Calculated properties

HSE03 predicts that a neutral ytterbium-on-bismuth antisite in half-Heusler YbPdBi (periodic cell with 24 atoms) has a mean density of states in a window of roughly ±0.4 eV centred on E_F of 1.148 states/eV per atom.

optB88-vdW predicts that SnPt2STe5 (Cm) has a mean density of states in a window of roughly ±0.4 eV centred on E_F of 0.311 states/eV per atom.

r²SCAN+SOC predicts that vanadium at the zirconium position (6-fold site) in C2 W1 Zr1 (P3) (1-in-9 replacement) has a mean density of states in a window of roughly ±0.4 eV centred on E_F of 0.384 states/eV per atom.

DFT (LDA) gives antimony at the zirconium position in AlB2-type zirconium diboride (1-in-8 replacement) a mean density of states in a window of roughly ±0.4 eV centred on E_F of 0.165 states/eV per atom.

DFT-PBEsol gives Be substituting for Al in B2 RuAl (Pm-3m) (6.25% Be) a mean density of states in a window of roughly ±0.4 eV centred on E_F of 0.767 states/eV per atom.

DFT-HSE06 gives a neutral arsenic vacancy (next to 4 In) in Al1 As2 In5 N4 (P3m1) (periodic cell with 36 atoms) a mean density of states in a window of roughly ±0.4 eV centred on E_F of 0.114 states/eV per atom.

vdW-DF2 gives palladium at the silver position (9-fold site) in Ag4 Al6 Ca1 (P-6m2) (1-in-12 replacement) a mean density of states in a window of roughly ±0.4 eV centred on E_F of 0.339 states/eV per atom.

DFT-HSE06 predicts that lutetium at the barium position in rhombohedral barium bismuthate (1-in-6 replacement) has a mean density of states in a window of roughly ±0.4 eV centred on E_F of 0.076 states/eV per atom.